| Crystal | Symmetry | System | Functional | Remark | Result |
|---|---|---|---|---|---|
| CrCuO4 | Cmcm | - | DFT (PBEsol) | - | ΔEf -1.4 eV/atom |
| Ge11Sn3 | R3m | indium replacing tin (site 2 of 3), 1 in 9 | DFT (PBEsol) | - | DOS near EF (about ±0.4 eV) 0.111 states/eV per atom |
| CaAuAl | P31m | - | r2SCAN meta-GGA | - | DOS near EF (about ±0.4 eV) 0.499 states/eV per atom |
| (11-20)-oriented BeP2Rb4 surface | R-3m | 5.7 Å film | HSE06 hybrid DFT | - | surface energy per unit area 0.2 J m⁻² |
| Al7AsP6 | Imm2 | magnesium replacing aluminum (site 1 of 4), 1 in 14 | PET-OMat-S (machine-learned potential) | - | energy of substitution 1.0 eV |
| (010)-oriented As2In5NP2 surface | Cm | 8.2 Å film | DFT (PBEsol) | - | surface energy per unit area 0.6 J m⁻² |
| (100)-oriented Al2B2Fe3 surface | Cmmm | 7.2 Å film | HSE12 | doubtful | electron work function 4.2 eV |
| Al5PdY | P4/mmm | neutral palladium antisite on the aluminum site (12-fold site), 28-atom cell | mBEEF | - | DOS near EF (about ±0.4 eV) 0.263 states/eV per atom |
| β-ITe | C2/m | nanosheet, 1 layer | revTPSS | - | directionally averaged hole effective mass (harmonic mean) 0.611 m_e |
| Pt3Cu5 | R-3m | neutral Pt vacancy, 32-atom cell, Cu-rich | PET-OMat-S (machine-learned potential) | - | energy of formation 1.4 eV |
| Sr2RuH6 | Fm-3m | - | SevenNet-0 (machine-learned potential) | - | VRH shear modulus G 21.57 GPa; E_Hill 56.99 GPa; elastic stiffness constant C11 82.77 GPa; elastic stiffness constant C12 38.20 GPa; elastic stiffness constant C44 21.11 GPa; Voigt-Reuss-Hill Poisson ratio ν_VRH 0.321 |
| InGa7PSb7 | Cm | neutral Sb interstitial, 32-atom cell | r2SCAN meta-GGA | - | maximum host-atom displacement 1.860 angstrom |
| Mo3S6Se2V | P-6m2 | tantalum replacing molybdenum (site 2 of 2), 1 in 9 | r2SCAN meta-GGA | doubtful: the moment doesn't fit the electron count, so bands are partly filled on this k-mesh | calculated HOMO-LUMO gap 0.000 eV |
| Br6Ca2Hg | C2/m | - | r2SCAN+D3(BJ)-ATM | - | ΔEf -1.9 eV/atom |
| (110)-oriented CdSn3Te4 surface | P4/mmm | 6.2 Å film | r2SCAN meta-GGA | - | ionization potential 4.1 eV |
| (010)-oriented FeGeNb surface | Pnma | 7.6 Å film | HSE12s | - | calculated band gap 0.0 eV |